{"formula": "the reaction MoO(NH2)Cl3* + H* → MoO(NH2)Cl2* + HCl* on Mo/N-terminated β-Mo2N(001)", "xc": "harmonic transition-state theory on rev-vdW-DF2", "remark": "this method missed its lab check on barriers; a much lower path may exist; the path's real top is probably higher; only an estimate, as no saddle converged", "log₁₀(k1/s⁻¹), forward step, per site with θ = 1 for each adsorbed reactant, T = 200 °C": -33.9, "log₁₀(k1/s⁻¹), forward step, per site with θ = 1 for each adsorbed reactant, T = 300 °C": -25.6, "log₁₀(k1/s⁻¹), forward step, per site with θ = 1 for each adsorbed reactant, T = 400 °C": -19.8, "log10 of the site-normalized backward rate constant in s⁻¹ at unit coverages, 300 °C": -16.5}
{"formula": "SiH2Cl2* scission to SiH2Cl* + Cl* on Si-terminated NiSi2 (111) precovered by 8.7 Cl nm⁻²", "case": "cell cross-section 1.15 nm^2", "xc": "harmonic transition-state theory on r2SCAN+rVV10//rev-vdW-DF2", "remark": "the same calculation in rev-vdW-DF2 missed its lab check on clean surfaces' barriers; the surface itself rearranges; the barrier may be too high, as the path starts above the reactants' lowest state; the layer rearranges into a higher form than its reference, and a lower one may exist", "base-10 logarithm of the forward reaction rate constant in s⁻¹ at 200 °C": -24.2, "base-10 logarithm of the forward reaction rate constant in s⁻¹ at 300 °C": -18.0, "base-10 logarithm of the forward reaction rate constant in s⁻¹ at 400 °C": -13.7}
{"formula": "Ru(C2H5)Cl3* + H* -> RuCl3* + C2H6* on Al/Ru-terminated RuAl (110)", "xc": "harmonic transition-state theory on r2SCAN+rVV10//rev-vdW-DF2", "remark": "the same calculation in rev-vdW-DF2 missed its lab check on barriers; the saddle is only one stage's, and another may be higher; DFT didn't follow the whole path; the slab's lower magnetic state isn't used", "log₁₀(k1/s⁻¹), forward step, per site with θ = 1 for each adsorbed reactant, T = 200 °C": 2.2, "log₁₀(k1/s⁻¹), forward step, per site with θ = 1 for each adsorbed reactant, T = 300 °C": 4.2, "log₁₀(k1/s⁻¹), forward step, per site with θ = 1 for each adsorbed reactant, T = 400 °C": 5.6, "log10 of the site-normalized backward rate constant in s⁻¹ at unit coverages, 300 °C": 9.4}
{"formula": "SiH4* + F* → SiH3* + HF* over Ru(0001) at an F precoverage of 11.8 per nm²", "case": "cell cross-section 1.02 nm^2", "xc": "harmonic transition-state theory on rev-vdW-DF2", "remark": "this method missed its lab check on clean surfaces' barriers; the barrier may be too high, as the path starts above the reactants' lowest state; only an estimate, as no saddle converged", "log₁₀(k1/s⁻¹), forward step, per site with θ = 1 for each adsorbed reactant, T = 200 °C": -3.1, "log₁₀(k1/s⁻¹), forward step, per site with θ = 1 for each adsorbed reactant, T = 300 °C": -0.3, "log₁₀(k1/s⁻¹), forward step, per site with θ = 1 for each adsorbed reactant, T = 400 °C": 1.8}
{"formula": "SiHCl3* ⟶ SiCl3* + H* on a 10.1 nm⁻² F-precovered, Si-terminated RhSi(011) surface (MnP type, b < a < c)", "case": "cell cross-section 1.58 nm^2", "xc": "harmonic transition-state theory on r2SCAN+rVV10//rev-vdW-DF2", "remark": "the same calculation in rev-vdW-DF2 missed its lab check on clean surfaces' barriers; the surface itself rearranges; the layer rearranges into a lower form than its reference; the layer has a lower arrangement that the search missed; counts from the reactant's rearranged layer; the top may be too high, as its layer is in a higher form than the reactant's; may include a further rebuilding of the surface; may be too fast, as any rise to the separated fragments isn't counted", "base-10 logarithm of the forward reaction rate constant in s⁻¹ at 200 °C": 5.8, "base-10 logarithm of the forward reaction rate constant in s⁻¹ at 300 °C": 6.8, "base-10 logarithm of the forward reaction rate constant in s⁻¹ at 400 °C": 7.6}
{"formula": "Hf(NH)F* + H* -> Hf(NH)* + HF* on Hf/N-terminated HfN (100)", "xc": "harmonic transition-state theory on rev-vdW-DF2", "remark": "this method missed its lab check on barriers; freeing the products takes more than this barrier; the path's real top is probably higher; a lower minimum lies just before the saddle; only an estimate, as no saddle converged; a reactant or product has no intact minimum", "log₁₀(k1/s⁻¹), forward step, per site with θ = 1 for each adsorbed reactant, T = 200 °C": -17.9, "log₁₀(k1/s⁻¹), forward step, per site with θ = 1 for each adsorbed reactant, T = 300 °C": -12.5, "log₁₀(k1/s⁻¹), forward step, per site with θ = 1 for each adsorbed reactant, T = 400 °C": -8.6}
{"formula": "SiF3N(CH3)2* → N(CH3)2* + SiF3* on the Si-terminated HfSi(210) surface (b < c < a)", "xc": "harmonic transition-state theory on rev-vdW-DF2", "remark": "this method missed its lab check on barriers; DFT didn't follow the whole path", "base-10 logarithm of the forward reaction rate constant in s⁻¹ at 200 °C": 8.1, "base-10 logarithm of the forward reaction rate constant in s⁻¹ at 300 °C": 8.9, "base-10 logarithm of the forward reaction rate constant in s⁻¹ at 400 °C": 9.4, "log10 of the site-normalized backward rate constant in s⁻¹ at unit coverages, 300 °C": 4.6, "reactive sticking coefficient at 300 °C (log10)": -1.4}
{"formula": "SiH3Cl* → SiH3* + Cl* on Co-precovered, Si-terminated CoSi2(111) (5.4 Co/nm²)", "case": "cell cross-section 1.12 nm^2", "xc": "harmonic transition-state theory on r2SCAN+rVV10//rev-vdW-DF2", "remark": "the same calculation in rev-vdW-DF2 missed its lab check on clean surfaces' barriers; may include the slab's own magnetism; an adsorbed state may be short-lived; it may split as it lands; the barrier may be too low, as DFT didn't follow the whole path", "base-10 logarithm of the forward reaction rate constant in s⁻¹ at 200 °C": 7.8, "base-10 logarithm of the forward reaction rate constant in s⁻¹ at 300 °C": 8.6, "base-10 logarithm of the forward reaction rate constant in s⁻¹ at 400 °C": 9.1}
{"formula": "the reaction Ir(C2H4)2(Cp)* → Ir(C2H4)(Cp)* + C2H4* on Ir(111) precovered with 5.0 O per nm²", "case": "1.61 nm² cell", "xc": "harmonic transition-state theory on r2SCAN+rVV10//rev-vdW-DF2", "remark": "the same calculation in rev-vdW-DF2 missed its lab check on clean surfaces' barriers; may be too fast, as any rise to the separated fragments isn't counted", "base-10 logarithm of the forward reaction rate constant in s⁻¹ at 200 °C": 0.3, "base-10 logarithm of the forward reaction rate constant in s⁻¹ at 300 °C": 2.8, "base-10 logarithm of the forward reaction rate constant in s⁻¹ at 400 °C": 4.6}
{"formula": "the reaction Al(C2H5)(hfac)* → Al(hfac)* + C2H5* on Al/Cu-terminated θ-CuAl2(101)", "case": "hfac: hexafluoroacetylacetonate", "xc": "harmonic transition-state theory on optB88-vdW//rev-vdW-DF2", "remark": "the same calculation in rev-vdW-DF2 missed its lab check on barriers", "base-10 logarithm of the forward reaction rate constant in s⁻¹ at 200 °C": 3.5, "base-10 logarithm of the forward reaction rate constant in s⁻¹ at 300 °C": 5.1, "base-10 logarithm of the forward reaction rate constant in s⁻¹ at 400 °C": 6.2, "log10 of the site-normalized backward rate constant in s⁻¹ at unit coverages, 300 °C": 10.4}
{"formula": "reaction Rh(EtCp)(cod)* → Rh(cod)* + (EtCp)* on Rh(211) precovered with 7.9 NH per nm²", "case": "1.78 nm² cell, cod: 1,5-cyclooctadiene", "xc": "harmonic transition-state theory on r2SCAN+rVV10//rev-vdW-DF2", "remark": "the same calculation in rev-vdW-DF2 missed its lab check on clean surfaces' barriers; only an estimate, as no saddle converged; the slab's lower magnetic state isn't used; may be too fast, as any rise to the separated fragments isn't counted", "base-10 logarithm of the forward reaction rate constant in s⁻¹ at 200 °C": 3.6, "base-10 logarithm of the forward reaction rate constant in s⁻¹ at 300 °C": 5.0, "base-10 logarithm of the forward reaction rate constant in s⁻¹ at 400 °C": 6.1}
{"formula": "reaction Zr(C2H4)I3* → ZrI3* + C2H4* on Al-terminated D0₂₃-ZrAl3(110)", "xc": "harmonic transition-state theory on RPBE//rev-vdW-DF2", "remark": "no saddle was found on the path", "base-10 logarithm of the forward reaction rate constant in s⁻¹ at 200 °C": 8.7, "base-10 logarithm of the forward reaction rate constant in s⁻¹ at 300 °C": 9.6, "base-10 logarithm of the forward reaction rate constant in s⁻¹ at 400 °C": 10.3, "log10 of the site-normalized backward rate constant in s⁻¹ at unit coverages, 300 °C": 9.6}
{"formula": "Al(N(CH3)2)2* + CuI* → Al(N(CH3)2)2I* + Cu* on Al/Cu-terminated η2-CuAl(001), axes b < c < a", "xc": "harmonic transition-state theory on r2SCAN+rVV10//rev-vdW-DF2", "remark": "the same calculation in rev-vdW-DF2 missed its lab check on barriers", "log₁₀(k1/s⁻¹), forward step, per site with θ = 1 for each adsorbed reactant, T = 200 °C": 3.2, "log₁₀(k1/s⁻¹), forward step, per site with θ = 1 for each adsorbed reactant, T = 300 °C": 4.8, "log₁₀(k1/s⁻¹), forward step, per site with θ = 1 for each adsorbed reactant, T = 400 °C": 5.9, "log10 of the site-normalized backward rate constant in s⁻¹ at unit coverages, 300 °C": 10.4}
{"formula": "the reaction MoH2(EtCp)2* → MoH2(EtCp)* + (EtCp)* on Mo(110) precovered with 9.1 O per nm²", "case": "1.75 nm² cell", "xc": "harmonic transition-state theory on rev-vdW-DF2", "remark": "this method missed its lab check on clean surfaces' barriers; an adsorbate's ring lies on the surface, and has nearly left its metal; may be too fast, as any rise to the separated fragments isn't counted", "base-10 logarithm of the forward reaction rate constant in s⁻¹ at 200 °C": 9.6, "base-10 logarithm of the forward reaction rate constant in s⁻¹ at 300 °C": 10.1, "base-10 logarithm of the forward reaction rate constant in s⁻¹ at 400 °C": 10.4}
{"formula": "cleavage of adsorbed diethylaluminum cyclopentadienyl into Al(C2H5)(Cp)* and C2H5* on the Al/Rh-terminated (110) surface of RhAl", "xc": "harmonic transition-state theory on rev-vdW-DF2", "remark": "this method missed its lab check on barriers; an adsorbate's ring lies on the surface, and has nearly left its metal", "base-10 logarithm of the forward reaction rate constant in s⁻¹ at 200 °C": 10.8, "base-10 logarithm of the forward reaction rate constant in s⁻¹ at 300 °C": 11.2, "base-10 logarithm of the forward reaction rate constant in s⁻¹ at 400 °C": 11.4, "log10 of the site-normalized backward rate constant in s⁻¹ at unit coverages, 300 °C": 8.4}
{"formula": "reaction Ti(N(CH3)2)2Cl2* + H* → Ti(N(CH3)2)Cl2* + HN(CH3)2* on Si/Ti-terminated Ti5Si3(0001)", "xc": "harmonic transition-state theory on r2SCAN+rVV10//rev-vdW-DF2", "remark": "the same calculation in rev-vdW-DF2 missed its lab check on barriers; run without spin, with rev-vdW-DF2's change with spin added; the program warned about an electronic state; the barrier may be far too high, as the path may not begin at the reactant's lowest pose", "log₁₀(k1/s⁻¹), forward step, per site with θ = 1 for each adsorbed reactant, T = 200 °C": -9.2, "log₁₀(k1/s⁻¹), forward step, per site with θ = 1 for each adsorbed reactant, T = 300 °C": -5.2, "log₁₀(k1/s⁻¹), forward step, per site with θ = 1 for each adsorbed reactant, T = 400 °C": -2.3, "log10 of the site-normalized backward rate constant in s⁻¹ at unit coverages, 300 °C": 1.1}
{"formula": "H transfer to the surface (SiHCl3* → SiCl3* + H*) on the Si-terminated (112) slab of tetragonal MoSi2 with a preadsorbed F layer of 14.5 atoms nm⁻²", "case": "cell cross-section 1.24 nm^2", "xc": "harmonic transition-state theory on r2SCAN+rVV10//rev-vdW-DF2", "remark": "the same calculation in rev-vdW-DF2 missed its lab check on clean surfaces' barriers; the surface itself rearranges; the layer has a lower arrangement that the search missed; the layer rearranges into a higher form than its reference, and a lower one may exist; may include a further rebuilding of the surface; may be too fast, as any rise to the separated fragments isn't counted", "base-10 logarithm of the forward reaction rate constant in s⁻¹ at 200 °C": -4.9, "base-10 logarithm of the forward reaction rate constant in s⁻¹ at 300 °C": -1.9, "base-10 logarithm of the forward reaction rate constant in s⁻¹ at 400 °C": 0.2}
{"formula": "CH4* → CH3* + H* on a CoAl(110) slab (Al/Co-terminated) with a preadsorbed CH3 coverage of 7.7 nm⁻²", "case": "cell cross-section 0.91 nm^2", "xc": "harmonic transition-state theory on RPBE//rev-vdW-DF2", "remark": "the barrier may be too high, as the path starts above the reactants' lowest state; the program warned about an electronic state", "base-10 logarithm of the forward reaction rate constant in s⁻¹ at 200 °C": -10.5, "base-10 logarithm of the forward reaction rate constant in s⁻¹ at 300 °C": -7.1, "base-10 logarithm of the forward reaction rate constant in s⁻¹ at 400 °C": -4.6, "log10 of the unblocked reaction probability per gas-surface encounter at 300 °C (no blocking by the layer)": -20.3}
{"formula": "H loss from SiH3N(CH3)2* to form SiH2N(CH3)2* and H* on the Si-terminated (112) facet of tetragonal-phase WSi2 already carrying 14.5 Si adatoms per nm²", "case": "cell cross-section 1.24 nm^2", "xc": "harmonic transition-state theory on rev-vdW-DF2", "remark": "this method missed its lab check on clean surfaces' barriers; the search may have missed a lower arrangement of the layer; may be too fast, as any rise to the separated fragments isn't counted", "base-10 logarithm of the forward reaction rate constant in s⁻¹ at 200 °C": 5.5, "base-10 logarithm of the forward reaction rate constant in s⁻¹ at 300 °C": 6.8, "base-10 logarithm of the forward reaction rate constant in s⁻¹ at 400 °C": 7.6, "reactive sticking coefficient at 300 °C (log10)": -2.0}
{"formula": "reaction NiCpN* → Ni(Cp)* + N* on Al-terminated NiAl(100)", "xc": "harmonic transition-state theory on r2SCAN+rVV10//rev-vdW-DF2", "remark": "the same calculation in rev-vdW-DF2 missed its lab check on barriers", "base-10 logarithm of the forward reaction rate constant in s⁻¹ at 200 °C": 7.8, "base-10 logarithm of the forward reaction rate constant in s⁻¹ at 300 °C": 8.7, "base-10 logarithm of the forward reaction rate constant in s⁻¹ at 400 °C": 9.3, "log10 of the site-normalized backward rate constant in s⁻¹ at unit coverages, 300 °C": -5.6}
{"formula": "elementary step Si3H8* → SiH3SiH2SiH2* + H* on the Si-precovered (7.6 per nm²) Si-terminated IrSi(011) surface, axes b < a < c", "case": "cell cross-section 1.57 nm^2", "xc": "harmonic transition-state theory on rev-vdW-DF2", "remark": "this method missed its lab check on clean surfaces' barriers", "base-10 logarithm of the forward reaction rate constant in s⁻¹ at 200 °C": 7.8, "base-10 logarithm of the forward reaction rate constant in s⁻¹ at 300 °C": 8.6, "base-10 logarithm of the forward reaction rate constant in s⁻¹ at 400 °C": 9.1, "log10 of the site-normalized backward rate constant in s⁻¹ at unit coverages, 300 °C": 0.9, "reactive sticking coefficient at 300 °C (log10)": -3.2}
{"formula": "the reaction SiH2OH* → SiH2* + OH* on Si-terminated Mo5Si3(110)", "xc": "harmonic transition-state theory on RPBE//rev-vdW-DF2", "base-10 logarithm of the forward reaction rate constant in s⁻¹ at 200 °C": 3.5, "base-10 logarithm of the forward reaction rate constant in s⁻¹ at 300 °C": 5.1, "base-10 logarithm of the forward reaction rate constant in s⁻¹ at 400 °C": 6.3, "log10 of the site-normalized backward rate constant in s⁻¹ at unit coverages, 300 °C": 9.3}
{"formula": "reaction AlH(CH3)2* → Al(CH3)2* + H* on Al-terminated γ-TiAl(110) precovered with 4.4 N(CH3)2 per nm²", "case": "cell cross-section 1.37 nm^2", "xc": "harmonic transition-state theory on RPBE//rev-vdW-DF2", "remark": "the layer rearranges into a higher form than its reference, and a lower one may exist; an adsorbed state may be short-lived; the reactant is unbound in this method, so this means little", "base-10 logarithm of the forward reaction rate constant in s⁻¹ at 200 °C": 13.0, "base-10 logarithm of the forward reaction rate constant in s⁻¹ at 300 °C": 13.1, "base-10 logarithm of the forward reaction rate constant in s⁻¹ at 400 °C": 13.1}
{"formula": "H2* dissociation to 2 H* on Al3Ta(110) (Al-terminated, 17.2 Al/nm² precoverage)", "case": "cell cross-section 1.4 nm^2", "xc": "harmonic transition-state theory on r2SCAN+rVV10//rev-vdW-DF2", "remark": "the same calculation in rev-vdW-DF2 missed its lab check on clean surfaces' barriers; a stray imaginary mode, so a lower structure may lie near", "base-10 logarithm of the forward reaction rate constant in s⁻¹ at 200 °C": -1.6, "base-10 logarithm of the forward reaction rate constant in s⁻¹ at 300 °C": 0.3, "base-10 logarithm of the forward reaction rate constant in s⁻¹ at 400 °C": 1.7}
{"formula": "MoF5* → MoF4* + F* on Mo-precovered, Si-terminated Mo3Si(110) (17.7 Mo/nm²)", "case": "cell cross-section 1.35 nm^2", "xc": "harmonic transition-state theory on RPBE//rev-vdW-DF2", "remark": "an adsorbed state may be short-lived; it may split as it lands; may be too fast, as any rise to the separated fragments isn't counted; further bonds break past the saddle", "base-10 logarithm of the forward reaction rate constant in s⁻¹ at 200 °C": 12.4, "base-10 logarithm of the forward reaction rate constant in s⁻¹ at 300 °C": 12.4, "base-10 logarithm of the forward reaction rate constant in s⁻¹ at 400 °C": 12.4}
{"formula": "reaction Al(EtCp)I2* → AlI2* + (EtCp)* on Al/Ir-terminated IrAl(110)", "xc": "harmonic transition-state theory on optB88-vdW//rev-vdW-DF2", "remark": "the same calculation in rev-vdW-DF2 missed its lab check on barriers; an adsorbate's ring lies on the surface, and has nearly left its metal; further bonds break past the saddle", "base-10 logarithm of the forward reaction rate constant in s⁻¹ at 200 °C": 6.3, "base-10 logarithm of the forward reaction rate constant in s⁻¹ at 300 °C": 7.5, "base-10 logarithm of the forward reaction rate constant in s⁻¹ at 400 °C": 8.4}
{"formula": "CF2O* → CFO* + F* on Pt(111)", "xc": "harmonic transition-state theory on RPBE//rev-vdW-DF2", "remark": "the reactant is unbound in this method, so this means little", "base-10 logarithm of the forward reaction rate constant in s⁻¹ at 200 °C": 0.8, "base-10 logarithm of the forward reaction rate constant in s⁻¹ at 300 °C": 2.4, "base-10 logarithm of the forward reaction rate constant in s⁻¹ at 400 °C": 3.6}
{"formula": "bond scission in Ta(CH3)3Cl2* to give Ta(CH3)2Cl2* and CH3* on Si-terminated TaSi2(10-12) with a pre-existing I adlayer of 6.5 atoms per nm²", "case": "cell cross-section 1.53 nm^2", "xc": "harmonic transition-state theory on RPBE//rev-vdW-DF2", "remark": "the surface itself rearranges; an adsorbed state may be short-lived; the layer rearranges into a higher form than its reference, and a lower one may exist; the search may have missed a lower arrangement of the layer; only an estimate, as no saddle converged; may be too fast, as any rise to the separated fragments isn't counted; the reactant is unbound in this method, so this means little", "base-10 logarithm of the forward reaction rate constant in s⁻¹ at 200 °C": -19.8, "base-10 logarithm of the forward reaction rate constant in s⁻¹ at 300 °C": -14.6, "base-10 logarithm of the forward reaction rate constant in s⁻¹ at 400 °C": -11.0}
{"formula": "dissociation of adsorbed CH3NCCH to adsorbed CH3N and CHC on Sc/Si-terminated ScSi(010) (c < a < b setting)", "xc": "harmonic transition-state theory on RPBE//rev-vdW-DF2", "base-10 logarithm of the forward reaction rate constant in s⁻¹ at 200 °C": -1.9, "base-10 logarithm of the forward reaction rate constant in s⁻¹ at 300 °C": 0.7, "base-10 logarithm of the forward reaction rate constant in s⁻¹ at 400 °C": 2.6, "log10 of the site-normalized backward rate constant in s⁻¹ at unit coverages, 300 °C": 7.7}
{"formula": "reaction Ti(N(CH3)2)2Cl2* → Ti(N(CH3)2)2Cl* + Cl* on Si-terminated C54-TiSi2(111) precovered with 8.8 Cl per nm²", "case": "cell cross-section 1.36 nm^2", "xc": "harmonic transition-state theory on r2SCAN+rVV10//rev-vdW-DF2", "remark": "the same calculation in rev-vdW-DF2 missed its lab check on clean surfaces' barriers; the surface itself rearranges; the layer rearranges into a lower form than its reference; the barrier may be too high, as the path starts above the reactants' lowest state; the saddle has no imaginary mode on a rigid slab; counts from the reactant's rearranged layer; the top may be too high, as its layer is in a higher form than the reactant's; the search may have missed a lower arrangement of the layer; may include a further rebuilding of the surface; may be too fast, as any rise to the separated fragments isn't counted", "base-10 logarithm of the forward reaction rate constant in s⁻¹ at 200 °C": -12.1, "base-10 logarithm of the forward reaction rate constant in s⁻¹ at 300 °C": -8.1, "base-10 logarithm of the forward reaction rate constant in s⁻¹ at 400 °C": -5.3}